Calculated properties

[r²SCAN+rVV10 with HSE06 band edges] orthorhombic antimony trisulfide, bromine on the sulfur site, on the 4c site with 3 Sb neighbours at a mean 2.75 Å (remark: this method missed its lab check): (1+/1-) transition level above the valence band = 1.44 eV, (1+/1-) transition level below the conduction band = 0.39 eV
[LAK on r²SCAN geometries] amorphous In-Zn oxide (In:Zn = 2:1), O atom (bonded to 2 In and 2 Zn at 1.89 to 2.18 Å), defect-free, quenched sample 5 (remark: such values missed their lab check; a learned potential made the glass; the sign means little, as η is near 1): ¹⁷O C_Q = 1.79 MHz
[r2SCAN] amorphous In-Zn mixed oxide with a molar In-to-Zn ratio of 1:1, In atom (bonded to 6 O; 3.56 Å from the defect) at an O vacancy holding two H (charge +2; as one H on metal and a hydroxyl; the missing O was bonded to 2 In and 2 Zn; nearest metals Zn at 1.9 Å, In at 2.1 Å, Zn at 2.6 Å, In at 3.0 Å and In at 3.6 Å) (remark: not checked against measurements; a learned potential made the glass; without the cell's charged background, about 0.2 eV higher per unit of positive charge; with the core hole its sign may differ): initial-state ΔBE(In 1s) vs. the In mean in the defect-free film = 0.00 eV, initial-state contribution to the In 1s binding energy shift, referenced to the same atom with no defect present = 0.01 eV
[PBEsol on r²SCAN+rVV10 geometries] isolated slab with 6 metal-atom layers built from bulk P21/c HfO2 in the (-111) orientation, bare, doped with 2 Sm for Hf and 1 O vacancy per 44 Å² cell, dopants in the second cation layer (remark: not checked against measurements; includes a move of the O vacancy to the surface): ΔE_sol for host + bixbyite Sm2O3 → Sm-doped host + monoclinic HfO2 = 0.355 eV per Sm, Δ(E_vac,near − E_vac,far) on doping (faces near to and far from the dopants) = -0.23 eV
[r²SCAN+rVV10 with PBEsol's Born charges and ε∞] (001) rs-MgO/rs-ZnO SL, 1 and 1 cation planes in turn, stress-free, space group P4/mmm, pseudocubic axes a ≤ b, single domain at 0 K and fixed strain (remark: not checked against measurements; r2SCAN+rVV10 misses the rise in permittivity seen in real (Be,Mg)O films): average static permittivity ⟨εs⟩ = 14.9, out-of-plane static dielectric constant = 14.4, εa(0) = 15.1, static dielectric constant along b = 15.1, c-axis static dielectric constant = 14.4
[RPBE on rescaled r²SCAN geometries] TaC (tantalum carbide) (Fm-3m), freestanding 2.23-nm-thick (100)-oriented thin film, 10 atomic layers, 300 K, current along [011] (remark: not checked against measurements): width-normalised Sharvin conductance GSh/W = 28.9 G₀/nm, Sharvin conductance per unit area = 0.997 ×10¹⁵ S/m², per-area ballistic conductance ratio (G/A)/(G/A)_bulk = 0.942, fraction of bulk conductivity at the same constant scattering time = 0.857
[PBEsol ΔSCF on r²SCAN geometries] baddeleyite (zirconia), titanium on the zirconium site adjacent to scandium on the zirconium site, charge -1, atom: Sc with 7 O at 2.06 to 2.31 Å, part of the defect (remark: such values missed their lab check, which had only other elements): ΔEB(Sc 2p) relative to Sc_Zr (q = -1) = 0.12 eV
[PBEsol ΔSCF on r²SCAN+rVV10 geometries] bare Pt(111), Co atom (in C6H5CoO; bonded to 6 C, and to 2 Pt of the surface) of the adsorbed product of the step CoCp(CO)2 → Co(C5H5)(CO)* + CO*, coverage 0.94 per nm² (remark: not checked against measurements; not fully relaxed in its magnetic state; the product may have lower forms; less sure for a transition metal in a compound): core-level Co 2p3/2 binding-energy shift (relative to Co bonded to 7 C in gaseous CoCp(CO)2, after adding the adsorbate-free surface's work function) = -1.95 eV
[LAK on r²SCAN geometries] amorphous oxide with a metal composition of In:Ga:Zn = 3:2:1, In atom (bonded to 5 O at 2.08 to 2.23 Å), defect-free, quenched sample 5 (remark: such values missed their lab check, which had only other elements; a learned potential made the glass; the sign means little, as η is near 1): QCC C_Q for In-115 = 221 MHz
[HSE06] C vacancy near the interface of nitrided SiO2 on the polar faces of 4H-SiC, 3.8 Å into the 4H-SiC from interface 1, the Si face, (0001), of 4H-SiC against nitrided SiO2, at a site bonded to 4 Si (remark: one site in one model): total spin magnetization in charge state -1 = 1 μ_B, minimum silicon–silicon separation across the vacancy in the -1 charge state = 2.63 angstrom, largest atomic Hirshfeld spin population, on Si, charge state -1 = 0.25 μ_B
[HSE06-D3(BJ)//r²SCAN+rVV10] CuCl(110), ligand transfer Cl* + Hhfac → hfac* + HCl, which hands hfac to a top Cu atom (originally bonded to 3 Cl), 1.60 nm² cell (remark: r2SCAN+rVV10 missed its lab check on barriers; a lower path may exist; no saddle was found; the product has a lower form; the whole slab distorted, so it may not be the real surface): Ea from the adsorbed state = 2.19 eV, overall activation barrier including product desorption (maximum energy increase from any state to a subsequent one) = 2.19 eV
[HSE06 on r²SCAN geometries] amorphous In-Ga mixed oxide with a molar In-to-Ga ratio of 1:5, In atom (with a share of the trapped electrons; neighbours O at 2.10, 2.12, 2.15 and 2.24 Å; nearest metal Ga at 2.62 Å; 5.06 Å from the defect) at interstitial H (charge -1; as a hydroxyl; nearest metals In at 2.5 Å, Ga at 2.6 Å, Ga at 2.6 Å, In at 3.0 Å and Ga at 3.2 Å) (remark: such values missed their lab check, which had only other elements; a learned potential made the glass; metals trap two of the electrons, and in HSE06 such forms are almost never as stable as charge +1): QCC C_Q for In-115 = -303 MHz, electric field gradient asymmetry parameter = 0.82
[DD-PBE0 on HSE06 geometries] wurtzite aluminum nitride (P63mc), zirconium on the aluminum site adjacent to calcium on the aluminum site, charge +1, spin 1/2, about C1 symmetry, nucleus: Al with 4 N at 1.86 to 1.94 Å, 1.94 Å from the atom with the most spin: aluminum-27 nuclear quadrupole coupling eQV_zz/h = 9.64 MHz, net spin within the atom's Voronoi cell = -0.001 electrons
[r2SCAN] Ta2N (ditantalum nitride) (P-31m), argon in an interstitial position, most stable site, Ar next to 6 Ta and 6 N, host Ta displaced off the lattice sites: Ar vibrational energy ħω (lowest of three modes, frozen host lattice) = 15 meV, ħω_2 of Ar in the frozen host (ω1 ≤ ω2 ≤ ω3) = 19 meV, highest of the three localised-mode energies of argon (frozen host) = 61 meV
[DD-r²SCAN] zinc-blende cadmium telluride, palladium on the cadmium site, net spin 3 μB at charge +1 and 2 μB at charge 0 (remark: such values missed their lab check): Eem^vert (e⁻ capture, initial q = +1) = 1.31 eV, vertical photoionization energy for electron emission from charge state 0 = 1.73 eV, Eem for hole capture at q = 0 (vertical, if radiative) = 0.06 eV, Franck-Condon photoionization energy for hole release from charge +1 = 0.49 eV
[ωB97M-V/C-PCM//B3LYP-D4] aqueous-phase hydrolysis of the In-As linkage by water in the In(OH)2(H2O)-AsH2 cluster representing InAs, 1 further explicit water, in pure water, hydrolysis (remark: this method missed its lab check; includes the metal's uptake of water; the metal may hold too few waters): reactant-complex free energy at 25 °C, referenced to the free reactants = -10.5 kJ mol⁻¹, Gibbs free energy of TS1 relative to the separated reactants (3 H transfers) at 25 °C = 110.1 kJ mol⁻¹, G(intermediate) − G(separated reactants) at 25 °C (bond intact, no new metal-bound group other than water) = 56.7 kJ mol⁻¹, Gibbs energy at 25 °C of the second transition state, where the indium–arsenic bond breaks, referenced to infinitely separated reactants = 64.5 kJ mol⁻¹
[r²SCAN+rVV10] single iron adatom on the bare NiSi(010) surface indexed in the Pnma setting with b as the smallest lattice parameter (remark: this method missed its lab check on metal adatoms; probably depends on the cell's size; functionals disagree on its spin; the thin slab distorts; the surface is metastable, as it has a lower form): Ead, free-atom reference (negative for exothermic adsorption) = -4.725 eV
[RPBE] boundary diffusion of Bi along the commensurate (coincidence) Cu(111)/3C-SiC(111) interface, Si termination, matched at 13:9 surface cells, rotated by 13.9°, SiC strained by -1.4% and -1.4% (remark: the same calculation in r2SCAN missed its lab check; an idealized interface): E(substitutional Bi) − E(most stable Bi state there) = 0.00 eV, relative energy of the substitutional Bi–vacancy pair on Cu sites, referenced to the most stable Bi state there = 0.48 eV
[r2SCAN] IrO2 (iridium oxide) (P42/mnm), rutile-type structure, in shear on (110) along [001], other stresses relaxed (remark: this method missed its lab check; in r2SCAN an instability sets in before the peak): τ_ideal (true shear stress, first peak) = 32.3 GPa, theoretical shear strength normalised by the shear modulus = 0.275
[TASK on r²SCAN geometries] wurtzite CdS (P63mc) with Al on 2.78% of the Cd sites (5.5×10²⁰ cm⁻³), periodic array of neutral dopants, at the undoped r2SCAN+rVV10 lattice, no spin-orbit coupling (remark: not checked against measurements): number of delocalised electrons contributed per dopant = 1
[PBE0-D3(BJ) on r²SCAN+rVV10 geometries] ZrSiO4 in non-crystalline form, one triplet O2 molecule (remark: not checked against measurements; a learned potential made the glass; the search can miss sites where the gas takes an electron or reacts): solution energy at the most stable site (relative to the free gas, negative if bound, median of 5 cells) = 0.18 eV
[r2SCAN] antipolar orthorhombic Pbca Hf0.5Zr0.5O2, clamped to the polar phase's (101) plane at +3% biaxial strain, in its own lowest orientation, one quasi-random Hf16Zr16O64 cell (remark: not checked against measurements): energy relative to the polar orthorhombic Pca2_1 film = 2.1 meV per formula unit
[rev-vdW-DF2] atomic H adsorbed on Al/Sc-terminated Al3Sc(111) precovered with 2.5 (MeCp) per nm², 2.03 nm² cell (remark: this method missed its lab check on clean surfaces; the surface itself rearranges; may include a further rebuilding of the surface): energy of formation from H2(g) = -0.34 eV
[r²SCAN+rVV10] hexagonal La2O3(0001) surface, bare, etch step *LaBr2 + HBr(g) → *LaBr2-Br + H (on 1 O), where Br is shared with La (HBr splitting its H-Br bond; once the site has reacted with 2 HBr), 1.20 nm² cell (remark: the saddle may be that of another motion; so low a frequency is only rough): lower bound on the wavenumber of the unstable (imaginary) mode at the TS = 93 cm^-1